Calculated properties

According to DFT-PBE, ZrTi3N4 (C2/m) (+1% biaxial strain in the (010) plane) has a unit-cell edge length a of 10.28 Å, a unit-cell parameter b of 3.053 Å, a lattice parameter c of 5.396 Å, a volumetric mass density of 5.793 g/cm³, a ⟨d_NN⟩ of 2.126 Å and a shortest Ti–X distance (X in the first shell) of 2.092 Å.

According to DFT-PBE, Mg2ZnO3 (C2/m) (-3% biaxial strain in the (010) plane) has a unit-cell edge length a of 5.087 Å, a unit-cell parameter b of 9.252 Å, a lattice parameter c of 5.078 Å, a volumetric mass density of 4.777 g/cm³, a ⟨d_NN⟩ of 2.068 Å and a shortest Zn–X distance (X in the first shell) of 2.101 Å.